First-principles data

| crystal | system | functional | remark | result |
|---|---|---|---|---|
| the reaction Zr(CH3)(Cp)* → Zr(Cp)* + CH3* on Al-terminated D023-ZrAl3(110) | - | harmonic transition-state theory on optB88-vdW//rev-vdW-DF2 | the same calculation in rev-vdW-DF2 missed its lab check on barriers | 200 °C forward rate constant, log10(k/s⁻¹) 8.8; 300 °C forward rate constant, log10(k/s⁻¹) 9.6; 400 °C forward rate constant, log10(k/s⁻¹) 10.2; log10 of the reverse reaction rate per site in s⁻¹ at unit coverages and 300 °C 7.2 |
| the reaction Co(CO)2* → Co(CO)* + CO* on Al/Co-terminated CoAl(110) precovered with 5.5 AlCl per nm² | 0.91 nm² cell | harmonic transition-state theory on rev-vdW-DF2 | this method missed its lab check on clean surfaces' barriers; the layer rearranges into a higher form than its reference, and a lower one may exist; no saddle, as the path falls straight to the products | 200 °C forward rate constant, log10(k/s⁻¹) 12.5; 300 °C forward rate constant, log10(k/s⁻¹) 12.5; 400 °C forward rate constant, log10(k/s⁻¹) 12.5 |
| CH3CH2OH* + Cl* → CH3CH2O* + HCl* on Mo(110) (8.0 Cl/nm² precoverage) | slab area 1.12 × 10⁻¹⁴ cm² per cell | harmonic transition-state theory on optB88-vdW//rev-vdW-DF2 | the same calculation in rev-vdW-DF2 missed its lab check on clean surfaces' barriers; the layer rearranges into a higher form than its reference, and a lower one may exist; the barrier may be too high, as the path starts above the reactants' lowest state; may be too fast, as any rise to the separated fragments isn't counted | lg(k_f/s⁻¹) at 200 °C, site-normalised, unit coverages -0.6; lg(k_f/s⁻¹) at 300 °C, site-normalised, unit coverages 1.8; lg(k_f/s⁻¹) at 400 °C, site-normalised, unit coverages 3.4 |
| CH3CH(CH3)NH2* → CH3CH(CH3)NH* + H* on Al/Cu-terminated η2-CuAl(001) (axes b < c < a) | - | harmonic transition-state theory on optB88-vdW//rev-vdW-DF2 | the same calculation in rev-vdW-DF2 missed its lab check on barriers | 200 °C forward rate constant, log10(k/s⁻¹) 4.9; 300 °C forward rate constant, log10(k/s⁻¹) 6.4; 400 °C forward rate constant, log10(k/s⁻¹) 7.4; log10 of the reverse reaction rate per site in s⁻¹ at unit coverages and 300 °C 2.0; log10 of the reaction probability per gas-surface collision at 300 °C 0.0 |